Crystal & Case & Theory & Remark & Energy difference ΔE relative to the polar phase [meV per 4-atom cell] \\
\hline
2D GeS (monolayer, SnS prototype) & at +2% strain along the zigzag axis with the other axis held, in a form with the polar displacement turned along the zigzag axis, on the polar form's lattice & r²SCAN+rVV10 & not checked against measurements & 804.14 \\